Q: What does r2SCAN give for the (001) face of tetragonal AgCdAlTe$_{3}$ [I$\bar{4}$2d]?
A: The surface energy per unit area is 0.34 J/m².

Task: estimate the r2SCAN+rVV10 with HSE06 band edges result for F-43m BN(110) on Fm-3m RbH(110), fit 4.
Answer: E$_{v}$(BN) - E$_{v}$(RbH) 0.627 eV and E$_{c}$(BN) - E$_{c}$(RbH) 2.52 eV

Task: estimate the r2SCAN+rVV10 with HSE06 band edges result for the Cu$_{3}$Ge(100)/Rb$_{2}$PtC$_{2}$(11$\bar{2}$0) interface (remark: this method failed a lab check: a barrier's change between two metals on one substrate).
Answer: Schottky barrier Φ$_{n}$ 0.502 eV and Schottky barrier Φ$_{p}$ 0.986 eV

Task: estimate the r2SCAN+rVV10 result for a film of RuSb$_{2}$(110) on ZnAs(010).
Answer: ideal work of separation (W$_{sep}$) 0.866 J/m², shortest film–substrate distance 2.61 Å and interface dipole Δ -0.264 eV

Task: estimate the r2SCAN+rVV10 result for the (101) surface of Cu3SnTe4 [I-42m].
Answer: work function φ 5.09 eV

Task: estimate the r2SCAN+rVV10 result for a film of LaLuO$_{3}$(001) on Cu$_{2}$O(110).
Answer: ideal work of separation (W$_{sep}$) 1.54 J/m², shortest film–substrate distance 1.80 Å and interface dipole Δ -1.37 eV

Task: estimate the r2SCAN+rVV10 with HSE06 band edges result for P21/c ZnAs2(100) on Amm2 BaTiO3(100).
Answer: E$_{v}$(ZnAs$_{2}$) - E$_{v}$(BaTiO$_{3}$) 3.10 eV and E$_{c}$(ZnAs$_{2}$) - E$_{c}$(BaTiO$_{3}$) 0.466 eV

Q: What does r2SCAN+rVV10 give for a film of Ti(0001) on Mg$_{2}$NF(001), fit 3 (remark: this method failed a lab check: work of separation)?
A: The ideal work of separation (W$_{sep}$) is 1.82 J/m².

Q: What does HSE06 with r2SCAN's spin-orbit shift give for monolayer CaFI stacked on monolayer HfSeS?
A: The calculated E$_{g}$(HfSeS) is 1.41 eV and the calculated E$_{g}$(CaFI) is 5.25 eV.

Task: estimate the r2SCAN+rVV10 result for a film of NbRu(101) on PbClF(001) (remark: this method failed a lab check: work of separation).
Answer: ideal work of separation (W$_{sep}$) 0.948 J/m²

Task: estimate the r2SCAN+rVV10 with HSE06 band edges result for monolayer MoSSe stacked on monolayer In2Se3-tet.
Answer: E$_{c}$(MoSSe) - E$_{c}$(In$_{2}$Se$_{3}$-tet) 0.342 eV

Q: What does r2SCAN+rVV10 give for a film of HoRh(110) on NaCl(110) (remark: this method failed a lab check: work of separation)?
A: The ideal work of separation (W$_{sep}$) is 0.670 J/m².

Task: estimate the r2SCAN+rVV10 with HSE06 band edges result for the BaPd(010)/Ga$_{2}$AsP(112) [zincblende (110)] interface (remark: this method failed a lab check: a barrier's change between two metals on one substrate).
Answer: Schottky barrier Φ$_{n}$ 0.709 eV and Schottky barrier Φ$_{p}$ 1.05 eV

Task: estimate the r2SCAN+rVV10 result for a film of Sb(0001) on HfS$_{2}$(0001).
Answer: shortest film–substrate distance 3.45 Å and interface dipole Δ -1.18 eV

Q: What does r2SCAN+rVV10 with HSE06 band edges give for P-3m1 SrMg2Bi2(0001) on F-43m VFeSb(110)?
A: The E$_{v}$(SrMg$_{2}$Bi$_{2}$) - E$_{v}$(VFeSb) is 0.786 eV and the E$_{c}$(SrMg$_{2}$Bi$_{2}$) - E$_{c}$(VFeSb) is -0.0942 eV.

Q: What does r2SCAN+rVV10 give for 2L-NbNi$_{2}$Te$_{3}$ (remark: this method failed a lab check: work of separation)?
A: The work of adhesion (W$_{ad}$) is 0.356 J/m².